compound; case; functional; remark; intrinsic-atomic-orbital (IAO) charge of Si (ground state) [e]
Si3N4 on the polar faces of Al0.25Ga0.75N; "Si atom (bonded to 4 N at 1.68 to 1.85 Å; 2.4 Å from the defect's centre; 1.6 Å into the amorphous Si3N4 from the interface at the N face (000-1) of Al0.25Ga0.75N) at an N vacancy (charge +3; 0.8 Å into the Al0.25Ga0.75N from the interface at the N face (000-1) of Al0.25Ga0.75N) in a stack"; DFT-HSE06; one small model of the interface; 1.47